First-principles data

r2SCAN run on Re-doped Σ5 (210)[001] symmetric tilt grain boundary of bcc W, W-site substitution at the site of greatest compression, GB area per solute 0.90 nm² (remark: this method missed its lab check) finished: impurity segregation energy with respect to the substitutional position in bulk W (negative = attractive) = -0.44 eV